First-principles data

- Pt2Y3 [R-3]: r2SCAN average Bader volume of Y 17.5 Å3, average Bader volume of Pt 34.6 Å3
- GaIr3Si4Y2 [P-4m2]: r2SCAN average Bader volume of Y 14.6 Å3, average Bader volume of Ir 25.2 Å3, average Bader volume of Ga 14.7 Å3, average Bader volume of Si 12.3 Å3
- As6CrFe2 [P2/m]: r2SCAN average Bader volume of Cr 10.8 Å3, average Bader volume of Fe 10.9 Å3, average Bader volume of As 18.6 Å3
- BiBr6In [C2]: r2SCAN+rVV10 average Bader volume of Bi 21.9 Å3, average Bader volume of In 15.1 Å3, average Bader volume of Br 37.7 Å3
- O8S2SnSr [P-3]: r2SCAN average Bader volume of Sr 17.1 Å3, average Bader volume of Sn 22.8 Å3, average Bader volume of S 3.5 Å3, average Bader volume of O 16.3 Å3
- Al4BaO7 [C2/c]: r2SCAN average Bader volume of Ba 25.2 Å3, average Bader volume of Al 3.5 Å3, average Bader volume of O 18.1 Å3
- TiTa8Nb2 [C2/m]: r2SCAN average Bader volume of Ti 11.5 Å3, average Bader volume of Ta 19.0 Å3, average Bader volume of Nb 17.1 Å3
- Ag2Al3La2 [Cmcm]: r2SCAN average Bader volume of La 24.4 Å3, average Bader volume of Ag 25.4 Å3, average Bader volume of Al 21.9 Å3
- BNbSnTi [P-6m2]: r2SCAN average Bader volume of Ti 10.4 Å3, average Bader volume of Nb 14.7 Å3, average Bader volume of Sn 25.5 Å3, average Bader volume of B 13.9 Å3
- Au3Ca2Ge4Rh [P-4m2]: r2SCAN average Bader volume of Ca 14.1 Å3, average Bader volume of Rh 20.6 Å3, average Bader volume of Au 25.2 Å3, average Bader volume of Ge 18.4 Å3
- AcBBaS4 [P2_1/m]: r2SCAN average Bader volume of Ba 27.4 Å3, average Bader volume of Ac 23.4 Å3, average Bader volume of B 4.0 Å3, average Bader volume of S 28.8 Å3
- Cl3HgV [P-1]: r2SCAN+U+rVV10 average Bader volume of Hg 34.8 Å3, average Bader volume of V 9.6 Å3, average Bader volume of Cl 27.1 Å3
- ilmenite-type MnNiO3: r2SCAN+U average Bader volume of Ni 8.6 Å3, average Bader volume of Mn 6.6 Å3, average Bader volume of O 10.7 Å3
- C16H14BN6Tl [P2_1]: r2SCAN+rVV10 average Bader volume of Tl 33.0 Å3, average Bader volume of B 2.4 Å3, average Bader volume of C 10.6 Å3, average Bader volume of N 13.2 Å3, average Bader volume of H 7.2 Å3
- B12BaY [Fm-3m]: r2SCAN average Bader volume of Ba 20.9 Å3, average Bader volume of Y 15.8 Å3, average Bader volume of B 9.1 Å3
- BaBi3Ir [Pmn2_1]: r2SCAN+rVV10 average Bader volume of Ba 27.2 Å3, average Bader volume of Ir 26.1 Å3, average Bader volume of Bi 32.2 Å3
- LaAu5 [P6/mmm]: r2SCAN average Bader volume of La 22.4 Å3, average Bader volume of Au 20.8 Å3
- In2O6Ra3 [I4/mmm]: r2SCAN average Bader volume of Ra 27.4 Å3, average Bader volume of In 13.7 Å3, average Bader volume of O 15.5 Å3
- Bi2NaPaS6 [R3]: r2SCAN+rVV10 average Bader volume of Na 9.2 Å3, average Bader volume of Bi 22.7 Å3, average Bader volume of Pa 18.9 Å3, average Bader volume of S 31.5 Å3
- AlAu2Mg8 [Imm2]: r2SCAN average Bader volume of Mg 7.5 Å3, average Bader volume of Au 52.8 Å3, average Bader volume of Al 52.0 Å3
- C20H44N4NiO4P2S4 [P-1]: r2SCAN+rVV10 average Bader volume of S 32.0 Å3
- CuFeO5RaY [P4mm]: r2SCAN+U average Bader volume of Ra 24.8 Å3, average Bader volume of Y 11.9 Å3, average Bader volume of Cu 10.2 Å3, average Bader volume of Fe 8.6 Å3, average Bader volume of O 12.8 Å3
- AgCl6K2Tl [P2_1/c]: r2SCAN+rVV10 average Bader volume of K 21.0 Å3, average Bader volume of Tl 18.0 Å3, average Bader volume of Ag 18.3 Å3, average Bader volume of Cl 31.1 Å3
- ScY3 [P6_3/mmc]: r2SCAN average Bader volume of Y 29.4 Å3, average Bader volume of Sc 36.0 Å3